{"formula": "TiSn3SSe7", "sg": "Pm", "case": "-1.6% biaxial strain in the (001) plane", "xc": "r2SCAN+D3(BJ)", "density of states N(E) averaged over approximately E_F ± 0.4 eV [states/eV per atom]": 0.262, "strain energy [meV/atom]": 5.021, "avg. in-plane stress (+ = tension) [GPa]": -2.056}
{"formula": "Fe3Pd8", "sg": "C2/m", "xc": "DFT-PBEsol", "density of states N(E) averaged over approximately E_F ± 0.4 eV [states/eV per atom]": 0.864, "degree of spin polarisation around E_F [%]": -34.74, "Voigt–Reuss–Hill shear modulus [GPa]": 72.46, "aggregate Young's modulus Y (VRH) [GPa]": 193.8, "largest local spin magnetic moment μ_spin [μB]": 3.274, "Poisson's ratio from the Hill-averaged bulk and shear moduli": 0.337}
{"formula": "VTe5 (vanadium telluride)", "sg": "Cmcm", "xc": "DFT-r2SCAN", "density of states N(E) averaged over approximately E_F ± 0.4 eV [states/eV per atom]": 0.265, "degree of spin polarisation around E_F [%]": 47.64, "largest local spin magnetic moment μ_spin [μB]": 1.606}
{"formula": "Sr8AuN4 (strontium gold nitride)", "sg": "R-3m", "xc": "DFT-PBEsol", "density of states N(E) averaged over approximately E_F ± 0.4 eV [states/eV per atom]": 0.273}
{"formula": "Zn2In2GaGe (zinc indium gallium germanide)", "sg": "P-1", "case": "P-1 ordered phase, 33% dissimilar pairs", "xc": "DFT-HSE06", "density of states N(E) averaged over approximately E_F ± 0.4 eV [states/eV per atom]": 0.307}
{"formula": "In5AlP3Sb3", "sg": "Amm2", "case": "cell parameters taken from In5AlAs3Sb3", "xc": "BEEF-vdW", "density of states N(E) averaged over approximately E_F ± 0.4 eV [states/eV per atom]": 0.429}
{"formula": "Cr3W6Mo2 intermetallic", "sg": "C2/m", "xc": "DFT-r2SCAN", "density of states N(E) averaged over approximately E_F ± 0.4 eV [states/eV per atom]": 0.620}
{"formula": "Cr6AgSe8 (chromium silver selenide)", "sg": "R-3", "xc": "HSE03+SOC", "density of states N(E) averaged over approximately E_F ± 0.4 eV [states/eV per atom]": 0.380}